DFT results

With r²SCAN with HSE06 band edges, we obtain for a film of Zn₃Mo on a-HfO₂ (remark: a learned potential made the glass; doubtful) a hole barrier of 4.081 eV. Calculations on 1L-MoSSe (S side down) on a ZrSiTe electrode with r²SCAN+rVV10 yield a unrelaxed work of separation of 0.295 J/m², a spacing of 3.461 Å, a work function of the contact of 4.911 eV and a change of vacuum level on adding the sheet of -0.584 eV. Calculations on CaSi on a BP(001) substrate with r²SCAN with HSE06 band edges (remark: this method failed a lab check: a barrier's change between two contacts on one III–V crystal; this method failed a lab check: a barrier's change between two nitrides or other such compounds on Si or Ge) yield an electron barrier of 0.83 eV and a hole barrier of 1.12 eV. Calculations on HfRh on Ge(001) with r²SCAN with HSE06 band edges (remark: this method failed its lab check) yield an electron barrier of 0.45 eV and a hole barrier of 0.20 eV. Calculations on Hg₀.₅₆₂₅Zn₀.₄₃₇₅S₀.₃₁₂₅Te₀.₆₈₇₅/Hg₀.₀₆₂₅Cd₀.₉₃₇₅Se on CdSe(001) with HSE06+SOC yield an electron barrier from the first layer into the second of -0.027 eV, a hole barrier from the first layer into the second of 0.742 eV, a calculated first layer's gap of 0.547 eV and a calculated second layer's gap of 1.262 eV. Calculations on β-Al1.25In0.25Ga0.5O3/β-AlIn0.25Ga0.75O3 on β-AlIn0.25Ga0.75O3(−201) with a dielectric-dependent hybrid+SOC yield an electron barrier from the first layer into the second of -0.133 eV, a calculated first layer's gap of 5.983 eV and a calculated second layer's gap of 5.769 eV. Calculations on Cu(001) bonded to MgCO₃(10−14) with r²SCAN+rVV10 yield a spacing of 2.24 Å. With DFT (r2SCAN), we obtain for gold contact on InP, Au(001)/InP(001), with gallium on the indium site at the interface (0.72×10¹⁴ cm⁻²) (remark: an idealized interface; this method failed its lab check on Si and Ge) a segregation energy (from the interior of InP) of -0.01 eV and a shift of the electron barrier (doped less clean) of 0.00 eV.